We ran r2SCAN+rVV10 on the reaction B(CH3)3(g) → B(CH3)2* + CH3* (dissociative adsorption) at the two atoms of one dimer (bare Si and bare Si) on otherwise Cl-passivated Si(001)-(2 × 1) surface (simulation cell of area 2.36 nm²) and found that its length of the new B-Si bond in the product is 2.05 Å and its length of the new C-Si bond in the product is 1.88 Å.